Simulation summary

Compound & Space group & Theory & Result & measured \\
\hline
W2KRbO6 & Fm-3m, no. 225 & r2SCAN & theoretical density 7.949 g/cm³; ⟨dNN⟩ 2.136 Å; lattice parameter a 7.892 Å; mean K–neighbor distance (12 nearest neighbors) 2.790 Å; mean Rb–neighbor distance (12 nearest neighbors) 2.790 Å & - \\
TiBe3 & Immm & PBE & theoretical density 2.940 g/cm³; ⟨dNN⟩ 2.229 Å; lattice parameter a 2.333 Å; b-axis lattice constant 4.262 Å; unit-cell parameter c 8.510 Å; mean Be–neighbor distance (12 nearest neighbors) 2.488 Å & TiBe3 (R-3m): density 3.008 g/cm³ (X-ray density) \\